Calculated properties

Task: estimate the r²SCAN molecular dynamics result for the P recoil in cubic GaP (space group F4̄3m) (bonded to 4 Ga, 144-atom cell at 0 K, kicked about 3° off [-1-1-1], 3° from pointing at a bonded neighbour, on a line that passes 0.1 Å from the Ga atom 2.4 Å ahead, one trajectory after a recoil of 14.3 eV) (remark: the pseudopotentials are a few % off in the closest collision).
Answer: PE at 39.36 fs, referenced to the perfect lattice 3.60 eV, PE at 59.81 fs, referenced to the perfect lattice 6.97 eV, PE at 89.65 fs, referenced to the perfect lattice 11.26 eV, PE at 131.03 fs, referenced to the perfect lattice 9.37 eV, PE at 193.48 fs, referenced to the perfect lattice 11.62 eV and PE at 293.54 fs, referenced to the perfect lattice 9.96 eV

Task: estimate the RPBE on r²SCAN geometries result for the Te recoil in Sb₂Te₃ (tetradymite structure, bonded to 6 Sb, 140-atom cell at 0 K, at r2SCAN+rVV10's lattice, kicked about 3° off [11-20], 45° from pointing at a bonded neighbour, on a line that passes 0.2 Å from the Te atom 4.3 Å ahead, one trajectory after a recoil of 22.6 eV) (remark: not checked against measurements).
Answer: highest potential energy of any trajectory frame, referenced to the ideal crystal 13.93 eV

Task: estimate the HSE06 on r²SCAN geometries result for a recoiling In atom in InGaAs2 (CuAu-ordered zinc blende structure, bonded to 4 As, 144-atom cell at 0 K, kicked about 3° off [-1-1-1], 67° from pointing at a bonded neighbour, on a line that passes 2.1 Å from the As atom 4.3 Å ahead, one trajectory after a recoil of 9.09 eV) (remark: not checked against measurements; may be off, as a trajectory didn't conserve energy well).
Answer: highest potential energy of any trajectory frame, referenced to the ideal crystal 7.58 eV

Task: estimate the RPBE on r²SCAN geometries result for a recoiling Al atom in AlF3 (α-AlF3 structure, bonded to 6 F, 176-atom cell at 0 K, kicked along [0.3 0.7 -1 0.59], 9° from pointing at a bonded neighbour, on a line that passes 0.3 Å from the F atom 1.8 Å ahead, one trajectory after a recoil of 67.5 eV) (remark: not checked against measurements).
Answer: highest potential energy of any trajectory frame, referenced to the ideal crystal 45.80 eV

Q: What does HSE06 on r²SCAN geometries give for a recoiling N atom in BN (hexagonal BN structure, bonded to 3 B, 192-atom cell at 0 K, at r2SCAN+rVV10's lattice, kicked about 3° off [11-20], 33° from pointing at a bonded neighbour, on a line that passes 0.1 Å from the N atom 2.5 Å ahead, one trajectory after a recoil of 32.6 eV) (remark: not checked against measurements)?
A: The highest potential energy of any trajectory frame, referenced to the ideal crystal is 24.52 eV.

Task: estimate the r²SCAN molecular dynamics result for the Hf recoil in HfO₂ (monoclinic baddeleyite structure, axes a < b < c, β = 99°, bonded to 7 O, 192-atom cell at 0 K, kicked about 3° off [010], 38° from pointing at a bonded neighbour, on a line that passes 1.3 Å from the O atom 1.6 Å ahead, one trajectory after a recoil of 42.8 eV).
Answer: PE at 92.12 fs, referenced to the perfect lattice 26.51 eV, PE at 137.05 fs, referenced to the perfect lattice 28.52 eV, PE at 207.14 fs, referenced to the perfect lattice 26.75 eV, PE at 311.03 fs, referenced to the perfect lattice 23.86 eV and PE at 465.94 fs, referenced to the perfect lattice 21.41 eV

Task: estimate the HSE06 on r²SCAN geometries result for a recoiling Si atom in SiO2 (α-quartz structure, bonded to 4 O, 180-atom cell at 0 K, kicked about 3° off [0001], 42° from pointing at a bonded neighbour, on a line that passes 0.9 Å from the O atom 4.3 Å ahead, one trajectory after a recoil of 46.9 eV) (remark: not checked against measurements).
Answer: highest potential energy of any trajectory frame, referenced to the ideal crystal 37.44 eV

Q: What does r²SCAN molecular dynamics give for the O recoil in InGaZnO₄ (layered, Ga/Zn-ordered structure, axes b < a < c, bonded to 2 Ga and 2 Zn, 182-atom cell at 0 K, kicked along [0.73 1 0.09], 38° from pointing at a bonded neighbour, on a line that passes 0.5 Å from the O atom 3.2 Å ahead, one trajectory after a recoil of 15.7 eV) (remark: may be off, as a trajectory didn't conserve energy well; may depend on the k-points and the cell's size)?
A: The PE at 313.27 fs, referenced to the perfect lattice is 9.18 eV and the PE at 470.76 fs, referenced to the perfect lattice is 8.29 eV.

Task: estimate the r²SCAN molecular dynamics result for a recoiling Si atom in Si2N2O (sinoite structure, axes c < b < a, bonded to 3 N and 1 O, 200-atom cell at 0 K, kicked along [0.4 -1 0.14], 32° from pointing at a bonded neighbour, on a line that passes 0.5 Å from the Si atom 3.0 Å ahead, one trajectory after a recoil of 56.3 eV).
Answer: PE at 3.44 fs, referenced to the perfect lattice 10.31 eV, PE at 5.24 fs, referenced to the perfect lattice 15.44 eV, PE at 7.24 fs, referenced to the perfect lattice 15.67 eV, PE at 11.14 fs, referenced to the perfect lattice 25.10 eV, PE at 17.09 fs, referenced to the perfect lattice 29.82 eV and PE at 24.18 fs, referenced to the perfect lattice 31.78 eV

Task: estimate the r2SCAN meta-GGA result for the Ga recoil in hexagonal GaN (space group P6₃mc) (wurtzite structure, bonded to 4 N, 192-atom cell at 0 K, kicked about 3° off [11-20], 33° from pointing at a bonded neighbour, on a line that passes 0.2 Å from the Ga atom 3.2 Å ahead, one trajectory after a recoil of 74 eV) (remark: not checked against measurements; the pseudopotentials are a few % off in the closest collision).
Answer: highest potential energy of any trajectory frame, referenced to the ideal crystal 50.12 eV

Task: estimate the RPBE on r²SCAN geometries result for the W recoil in WSe₂ (2H polytype, bonded to 6 Se, 150-atom cell at 0 K, at r2SCAN+rVV10's lattice, kicked along [0.69 0.31 -1 -0.51], 31° from pointing at a bonded neighbour, on a line that passes 1.3 Å from the Se atom 2.2 Å ahead, one trajectory after a recoil of 27.1 eV) (remark: not checked against measurements).
Answer: highest potential energy of any trajectory frame, referenced to the ideal crystal 18.94 eV

Task: estimate the PBEsol on r²SCAN geometries result for the Sb recoil in cubic GaSb (space group F4̄3m) (bonded to 4 Ga, 144-atom cell at 0 K, kicked along [1 0.08 0.09], 55° from pointing at a bonded neighbour, on a line that passes 1.6 Å from the Ga atom 4.8 Å ahead, one trajectory after a recoil of 13.1 eV) (remark: not checked against measurements).
Answer: highest potential energy of any trajectory frame, referenced to the ideal crystal 9.31 eV

Task: estimate the RPBE on r²SCAN geometries result for a recoiling Sb atom in AlSb (space group F-43m) (bonded to 4 Al, 144-atom cell at 0 K, kicked about 3° off [-1-1-1], 3° from pointing at a bonded neighbour, on a line that passes 0.1 Å from the Al atom 2.7 Å ahead, one trajectory after a recoil of 10.9 eV) (remark: not checked against measurements).
Answer: highest potential energy of any trajectory frame, referenced to the ideal crystal 7.65 eV

Q: What does PBEsol on r²SCAN geometries give for a recoiling Mo atom in MoS2 (2H polytype, bonded to 6 S, 150-atom cell at 0 K, at r2SCAN+rVV10's lattice, kicked along [-1 0.5 0.5 0.29], 24° from pointing at a bonded neighbour, on a line that passes 1.0 Å from the S atom 2.2 Å ahead, one trajectory after a recoil of 20.6 eV) (remark: not checked against measurements)?
A: The highest potential energy of any trajectory frame, referenced to the ideal crystal is 15.12 eV.

Task: estimate the RPBE on r²SCAN geometries result for the Al recoil in cubic AlAs (space group F4̄3m) (bonded to 4 As, 144-atom cell at 0 K, kicked about 3° off [-1-1-1], 68° from pointing at a bonded neighbour, on a line that passes 2.1 Å from the As atom 4.2 Å ahead, one trajectory after a recoil of 9.09 eV) (remark: not checked against measurements).
Answer: highest potential energy of any trajectory frame, referenced to the ideal crystal 6.87 eV